{"compound": "a-GaZnO (Ga:Zn = 1:5)", "system": "O atom (neighbours Ga at 1.88 Å (which has 4 O), Zn at 1.96 Å (4 O), Zn at 2.09 Å (4 O), Zn at 2.18 Å (4 O); 2.66 Å from the defect) at an O vacancy (charge +2; the missing O was bonded to 1 Ga and 2 Zn; nearest metals Zn at 2.3 Å, Zn at 2.6 Å, Zn at 2.7 Å, Zn at 2.7 Å and Ga at 3.1 Å), smeared by 1 eV, energy axis anchored to the peak position measured for ZnO", "method": "r2SCAN with half a core hole", "remark": "not checked against measurements; a learned potential made the glass; includes a lasting rearrangement of the glass", "peak absorption cross section at the oxygen K edge (1st peak out of 5) [Mb]": 0.90, "O K-edge XAS peak cross-section (peak 2 of 5) [Mb]": 1.01, "peak absorption cross section σ_peak at the oxygen K edge (3rd peak out of 5) [Mb]": 0.96, "σ_peak (O K-edge, peak 4 of 5) [Mb]": 0.92, "σ_peak (O K-edge, peak 5 of 5) [Mb]": 0.71}
{"compound": "non-crystalline In–Ga–Zn oxide with [In]:[Ga]:[Zn] = 1:4:1", "system": "Ga atom (bonded to 4 O; 2.89 Å from the defect) at an O vacancy holding one H (charge +1; as H on metal; the missing O was bonded to 2 Ga and 1 Zn; nearest metals Ga at 1.7 Å, Ga at 2.2 Å, Zn at 2.7 Å, Ga at 2.9 Å and Ga at 3.5 Å)", "method": "r²SCAN", "remark": "not checked against measurements; a learned potential made the glass; without the cell's charged background, about 0.2 eV higher per unit of positive charge; with the core hole its sign may differ", "initial-state Ga 1s core-level binding energy shift relative to the Ga average in the defect-free film [eV]": -0.12, "ΔE_B(Ga 1s, initial state) with respect to the same site in the defect-free cell [eV]": 0.09}
{"compound": "zinc-blende AlAs", "system": "pair made of tellurium on the arsenic site and silicon on the aluminum site, charge 0, C3v symmetry, local vibrational mode: the 3rd highest of 3, in a phonon gap", "method": "PBEsol at r2SCAN's lattice", "remark": "its lab check passed, but had no case like this", "harmonic frequency calculated in the 64-atom host supercell with one k-point [1/cm]": 238}
{"compound": "interstitial H in amorphous In-Hf oxide (In:Hf = 5:1)", "system": "Fermi level at the conduction band minimum, against ½H2", "method": "HSE06", "remark": "a learned potential made the glass; not checked against measurements", "σ(E_f) over sites, q = +1 [eV]": 0.18, "width (standard deviation) of the distribution of formation energies over sites for charge -1 (hydride centers only at -1) [eV]": 0.31}
{"compound": "α-cristobalite SiO2(101) with 4.9 single silanols per nm²", "system": "band of the C-C stretch of CH3 bonded to C (mixed with the rock of CH3 bonded to C; the higher in wavenumber of 2 such; one mode per cell) at the reacting site before the step O-Hf(NEtMe)(OH)2* + H2O → O-Hf(OH)3* + HNEtMe (earlier: Hf(NEtMe)4 binds at O-H and loses NEtMe as HNEtMe, then H2O replaces the grafted group's NEtMe with OH, releasing HNEtMe (twice)), 1.6 nm² cell", "method": "PBEsol", "remark": "not checked against measurements", "IR intensity per cell with the field normal to the surface [km/mol]": 0.6}
{"compound": "hydroxylated (-111) surface of monoclinic ZrO2 with 4.5 bridging OH groups per nm²", "system": "surface O atom (bonded to H and Zr, and to Hf of the adsorbate; 0.2 Å above the adsorbate-free surface's top heavy atom) beside intact adsorbed Hf(NMe2)4, coverage 0.75 × 10¹⁴ cm⁻²", "method": "PBEsol ΔSCF on r2SCAN+rVV10 geometries", "remark": "its lab check passed, but had no case like this; a bond of the surface opens", "O 1s binding energy (referenced to the vacuum level of the adsorbate-free surface, calibrated to one measured line) [eV]": 536.36, "XPS chemical shift of O 1s from the substrate component [eV]": 1.53}
{"compound": "diamond cubic Si", "space_group": "Fd-3m, #227", "system": "pair made of a substitutional sulfur atom and a substitutional bismuth atom, charge 0, spin 1/2, about Cs symmetry, nucleus: Si with 4 Si at 2.36 to 2.37 Å, 5.87 Å from the atom with the most spin, mean of 2 alike", "method": "PBEsol on HSE06 geometries", "remark": "probably depends on the cell's size", "∫(ρ↑ − ρ↓) dV over the atom's Voronoi cell [electrons]": 0.007}
{"compound": "ferroelectric orthorhombic HfO2", "system": "pair made of lanthanum on the hafnium site and fluorine on the oxygen site, charge +1, spin 1/2, on the O site with 3 Hf at a mean 2.10 Å, about C1 symmetry, nucleus: O with 3 Hf at 2.03 to 2.14 Å, 4.54 Å from the atom with the most spin", "method": "HSE06", "remark": "a lower, rearranged state exists; the electron may be partly the host's own", "isotropic ¹⁷O hyperfine constant A_iso [MHz]": -2.81, "axial component of the ¹⁷O hyperfine tensor, (A∥ − A_iso)/2 [MHz]": -3.39, "nuclear quadrupole coupling constant of ¹⁷O [MHz]": 1.52, "quadrupolar asymmetry parameter η_Q": 0.68, "∫(ρ↑ − ρ↓) dV over the atom's Voronoi cell [electrons]": 0.018, "site-projected net spin of p character (PAW sphere) [electrons]": 0.017}
{"compound": "polar orthorhombic HfO2 (space group Pca2_1) with 6.25% of the cations replaced by Gd and 3.12% of the anions replaced by F", "system": "zero stress, single Hf30Gd2O62F2 SQS, homogeneous polarization switching via Pbcm, O ions crossing the cation planes", "method": "PBEsol", "remark": "not checked against measurements", "energy difference between the reversed and initial states at fixed dopant positions [meV per formula unit]": 6.4, "½ΔP on switching, c-axis component [μC/cm²]": 66.7}
{"compound": "interstitial H atom in the subsurface layers of the Al/Ru-terminated RuAl(110) slab", "system": "1.3 H/nm², most stable site at depth ≤ 2.15 Å", "method": "BEEF-vdW on rescaled rev-vdW-DF2 geometries", "remark": "the same calculation in rev-vdW-DF2 missed its lab check on pure metals", "absorption energy per H atom with respect to H2 gas (negative when exothermic) [eV]": 0.54, "energy referenced to hydrogen adsorbed on the surface [eV]": 1.03}
{"compound": "Zr(NEtMe)4 adsorbed on a free monolayer of h-BN", "system": "molecular adsorption, coverage 0.74 nm⁻²", "method": "r2SCAN+rVV10", "shortest nonbonded H···B distance between adsorbate H and surface B [Å]": 2.71, "largest change in d(Zr–N) from the free to the adsorbed molecule [Å]": -0.011, "largest change in d(C–H) from the free to the adsorbed molecule [Å]": 0.010}
{"compound": "alpha-Al2O3", "space_group": "R-3c", "system": "Ag on Al's site, net spin 2 μB at charge 0 and 1 μB at charge -1", "method": "DD-r2SCAN", "remark": "such values missed their lab check", "Franck–Condon shift d_FC in charge state 0, from the geometry of charge state -1 [eV]": 1.22, "HR factor, q = 0, starting at the q = -1 geometry": 21, "effective phonon frequency ħΩ for charge state 0 in the 0/-1 configuration coordinate diagram [meV]": 47, "Franck–Condon shift d_FC in charge state -1, from the geometry of charge state 0 [eV]": 1.30, "HR factor, q = -1, starting at the q = 0 geometry": 23, "effective phonon frequency ħΩ for charge state -1 in the 0/-1 configuration coordinate diagram [meV]": 46}
{"compound": "bare tetragonal SrTiO3(001), TiO2-ended", "system": "etch step SOCl2(g) → 2 Cl (each on 1 Ti) + SO (on 2 O and 1 Ti) (SOCl2 breaking its S-Cl bond), 1.21 nm² cell", "method": "r2SCAN+rVV10", "remark": "not checked against measurements; no saddle was found", "ΔE‡ relative to the initial state [eV]": 0.00}
{"compound": "SiC", "space_group": "P63mc, #186", "system": "wurtzite, uniaxial tension along [2-1-10], all other stress components relaxed", "method": "r²SCAN", "stiffness of the softest long-wavelength acoustic mode at a tensile strain of 22.5% [GPa]": 43.0}
{"compound": "the reaction H2O* → OH* + H* on Ru(0001) precovered with 1.9 (MeCp) per nm²", "system": "1.59 nm² cell", "method": "optB88-vdW//rev-vdW-DF2", "remark": "not checked against measurements", "surface reaction energy ΔE, each adsorbate in its own cell [eV]": -0.62}
{"compound": "Si diffusion along the Σ9 (114)[1-10] symmetric tilt grain boundary in fcc Rh", "method": "r²SCAN", "remark": "this method missed its lab check", "migration energy of the substitutional silicon–rhodium vacancy complex along [1-10] [eV]": 1.06, "migration energy of the substitutional silicon–rhodium vacancy complex along [22-1] [eV]": 1.23, "Si interstitial(cy) migration barrier along [1-10] [eV]": 0.46, "Si interstitial(cy) migration barrier along [22-1] [eV]": 1.94}
{"compound": "bare Mo(110)", "system": "band of the C-H stretch of CH3 bonded to three Mo (one mode per cell) at the reacting site after the step OMe* → O* + CH3* (earlier: OMe is adsorbed alone), 1.1 nm² cell", "method": "rev-vdW-DF2", "remark": "not checked against measurements; the product may have lower forms", "IR intensity per cell with the field normal to the surface [km/mol]": 0.1}
{"compound": "Al(CH3)3(ads) on Ni2Al3(10-11) with Al termination", "method": "rev-vdW-DF2", "remark": "this method missed its lab check; some starts fell apart, so it may be short-lived", "adsorption energy E_ads (negative = bound) [eV]": -1.17, "energy of formation from Al(s), CH4(g) and H2(g) [eV]": 0.84}
{"compound": "reaction Hf(CH3O)(MeCp)2(CH3)(NH2)* → Hf(CH3O)(MeCp)2(NH2)* + CH3* on Hf/N-terminated HfN(100)", "method": "RPBE//rev-vdW-DF2", "remark": "only an estimate, as no saddle converged", "activation barrier relative to the adsorbed reactant [eV]": 0.53}
{"compound": "unsupported 8-cation-layer (101) slab cleaved from ferroelectric o-Hf0.5Zr0.5O2 (Pca21)", "system": "alternating hafnium and zirconium planes, polar along c, strained -3% in both in-plane directions, both faces bare", "method": "r2SCAN+rVV10", "remark": "not checked against measurements; it may have no barrier to the lower form; only metastable", "average cation Bader charge in cation layer 1 (counted from the positive polar surface) [e]": 2.57, "average cation Bader charge in cation layer 2 (counted from the positive polar surface) [e]": 2.64, "average cation Bader charge in cation layer 3 (counted from the positive polar surface) [e]": 2.64, "average cation Bader charge in cation layer 4 (counted from the positive polar surface) [e]": 2.66, "average cation Bader charge in cation layer 5 (counted from the positive polar surface) [e]": 2.67, "average cation Bader charge in cation layer 6 (counted from the positive polar surface) [e]": 2.67}
{"compound": "Mn diffusion along the coincidence interface of Cu(111) with two sheets of graphene", "system": "matched at 12:13 surface cells, rotated by 16.1°, graphene strained by -1.5% and -1.5%", "method": "rev-vdW-DF2", "remark": "the same calculation in r2SCAN missed its lab check; an idealized interface", "energy of the segregated solute minus that at its most stable site in bulk Cu [eV]": 0.01}
{"compound": "β-Si3N4(0001) with 6.0 NH2 and 6.0 NH per nm²", "system": "reaction Ga-N-H* + Ti(NMe2)4 → Ga-N-Ti(NMe2)3* + HNMe2 (next cycle's ligand exchange; following N-H* + GaMe3 → N-GaMe2* + CH4 and then N-GaMe2* + NH3 → N-GaMe(NH2)* + CH4 and then N-GaMe(NH2)* + NH3 → N-Ga(NH2)2* + CH4; the grafted Ga is bonded to one N and one NH2 of the surface), 1.50 nm² cell", "method": "HSE06-D3(BJ)//r2SCAN+rVV10", "remark": "not checked against measurements", "binding energy of the reactant to the surface (negative if bound) [eV]": -0.89, "ΔE from infinitely separated reactants to infinitely separated products [eV]": -0.39, "overall reaction energy at the most favourable site found (isolated reactants → isolated products) [eV]": -0.72, "energy of the adsorbed products relative to the separated reactants, prior to desorption [eV]": -0.63, "ΔE_des (gaseous product) [eV]": 0.24}
{"compound": "AlAs (F-43m) with Te on 6.25% of the As sites (1.4×10²¹ cm⁻³)", "system": "periodic array of neutral dopants, at the undoped r2SCAN lattice, no spin-orbit coupling", "method": "TASK on r2SCAN geometries", "remark": "not checked against measurements", "height of the Fermi level above the conduction band bottom for rigid-band doping of the pure crystal to the same free-electron density [eV]": 0.521, "rigid-band density of states at the Fermi level of the undoped host at the same electron concentration [per eV per cm³]": 4.7e+21}
{"compound": "splitting of AlH(CH2CHCH2)* into AlH* and CH2CHCH2* on the NiAl(100) surface with aluminum as the outermost layer", "method": "harmonic transition-state theory on r2SCAN+rVV10//rev-vdW-DF2", "remark": "the same calculation in rev-vdW-DF2 missed its lab check on barriers; no saddle, as the path falls straight to the products", "log10 of the forward rate constant in s⁻¹ at 200 °C": 13.0, "log10 of the forward rate constant in s⁻¹ at 300 °C": 13.1, "log10 of the forward rate constant in s⁻¹ at 400 °C": 13.0, "base-10 logarithm of the per-site reverse rate constant in s⁻¹ at 300 °C and unit coverages": 6.4}